DFT results

With r2SCAN meta-GGA, we obtain for Zn substituting for Au in Au3Cu (space group Pm-3m) (1 in 24) a lattice constant a of 4.004 Å, a mean distance from the doped site to its 12 nearest neighbours of 2.792 Å and a change in volume per atom of -0.630 %.
With r2SCAN meta-GGA, we obtain for HgSn$_2$PbTe$_4$ (space group Pmmm) a lattice constant a of 4.480 Å, a lattice constant b of 6.379 Å and a lattice constant c of 8.914 Å.
Calculations on Mg2Zn2S3Te (space group Cm) with r2SCAN meta-GGA yield a lattice constant a of 13.36 Å, a lattice constant b of 4.022 Å, a lattice constant c of 7.050 Å and a β of the conventional cell of 100.4 °.
Calculations on Ti substituting for Mo in β-MoB2 (space group R-3m) (1 in 8) with r2SCAN meta-GGA yield a lattice constant a of 3.009 Å, a lattice constant c of 20.93 Å, a mean distance from the doped site to its 10 nearest neighbours of 2.337 Å and a change in volume per atom of -0.051 %.
With r2SCAN meta-GGA, we obtain for Ga substituting for Ti (3-fold site) in Ti8C5 (space group R-3m) (1 in 16) a lattice constant a of 6.118 Å, a lattice constant c of 14.80 Å, a mean distance from the doped site to its 3 nearest neighbours of 2.262 Å and a change in volume per atom of -0.478 %.
With r2SCAN meta-GGA, we obtain for Zn substituting for In (next to 2 In and 10 Sr) in Sr7In3O2 (space group P2/m) (1 in 6) a lattice constant a of 5.186 Å, a lattice constant b of 5.161 Å, a lattice constant c of 13.06 Å, a mean distance from the doped site to its 12 nearest neighbours of 3.601 Å and a change in volume per atom of -0.270 %.
With r2SCAN meta-GGA, we obtain for Zn replacing Hg (site 1 of 4) in Hg$_4$Cd$_3$Te$_7$ (space group Cm) (substituted fraction x = 1/8) a lattice constant a of 32.99 Å, a lattice constant b of 4.622 Å, a lattice constant c of 6.526 Å, a mean distance from the doped site to its 4 nearest neighbours of 2.676 Å and a change in volume per atom of -1.556 %.
Calculations on Bi substituting for Sn (site 2 of 2) in HfNbSn2S8 (space group P3m1) (1 in 6) with r²SCAN+D3(BJ) yield a lattice constant a of 3.608 Å, a lattice constant c of 23.78 Å, a mean distance from the doped site to its 6 nearest neighbours of 2.694 Å and a change in volume per atom of 1.070 %.